{"compound": "CpH adsorbed on Co/Si-terminated CoSi2(110)", "method": "detailed balance with unit sticking on r2SCAN+rVV10//rev-vdW-DF2", "remark": "the same calculation in rev-vdW-DF2 missed its lab check on binding energies", "log10 k_des (s⁻¹) at 200 °C": -1.0, "log10 k_des (s⁻¹) at 300 °C": 2.4, "log10 k_des (s⁻¹) at 400 °C": 4.8}
{"compound": "HCN(ads) on Ir(211)", "method": "detailed balance with unit sticking on RPBE//rev-vdW-DF2", "remark": "the same calculation in rev-vdW-DF2 missed its lab check on binding energies", "log10 k_des (s⁻¹) at 200 °C": 1.8, "log10 k_des (s⁻¹) at 300 °C": 4.3, "log10 k_des (s⁻¹) at 400 °C": 6.0}
{"compound": "CH₃CH₂CH₃(ads) on Mo(111)", "method": "detailed balance with unit sticking on rev-vdW-DF2", "remark": "this method missed its lab check on binding energies", "log10 k_des (s⁻¹) at 200 °C": 11.5, "log10 k_des (s⁻¹) at 300 °C": 12.1, "log10 k_des (s⁻¹) at 400 °C": 12.5}
{"compound": "Si-terminated hexagonal MoSi₂(101̄1) with adsorbed SiH₂Br₂", "method": "detailed balance with unit sticking on r2SCAN+rVV10//rev-vdW-DF2", "remark": "the same calculation in rev-vdW-DF2 missed its lab check on binding energies", "log10 k_des (s⁻¹) at 200 °C": 11.7, "log10 k_des (s⁻¹) at 300 °C": 12.4, "log10 k_des (s⁻¹) at 400 °C": 12.9}
{"compound": "C₂H₆(ads) on Ru(101̄1)", "method": "detailed balance with unit sticking on r2SCAN+rVV10//rev-vdW-DF2", "remark": "the same calculation in rev-vdW-DF2 missed its lab check on binding energies", "log10 k_des (s⁻¹) at 200 °C": 9.6, "log10 k_des (s⁻¹) at 300 °C": 10.4, "log10 k_des (s⁻¹) at 400 °C": 10.9}
{"compound": "NO* on Si-terminated TaSi₂(101̄2)", "method": "detailed balance with unit sticking on rev-vdW-DF2", "remark": "this method missed its lab check on binding energies; the surface itself rearranges", "log10 k_des (s⁻¹) at 200 °C": -13.7, "log10 k_des (s⁻¹) at 300 °C": -8.3, "log10 k_des (s⁻¹) at 400 °C": -4.6}
{"compound": "WOCl₄(ads) on W(110)", "method": "detailed balance with unit sticking on optB88-vdW//rev-vdW-DF2", "remark": "the same calculation in rev-vdW-DF2 missed its lab check on binding energies; some starts fell apart, so it may be short-lived", "log10 k_des (s⁻¹) at 200 °C": -30.9, "log10 k_des (s⁻¹) at 300 °C": -22.5, "log10 k_des (s⁻¹) at 400 °C": -16.5}
{"compound": "SiCl₃N(CH₃)₂ on the Si-terminated C49-TiSi₂(021) surface (a < c < b)", "method": "detailed balance with unit sticking on r2SCAN+rVV10//rev-vdW-DF2", "remark": "the same calculation in rev-vdW-DF2 missed its lab check on binding energies", "log10 k_des (s⁻¹) at 200 °C": 10.9, "log10 k_des (s⁻¹) at 300 °C": 12.0, "log10 k_des (s⁻¹) at 400 °C": 12.8}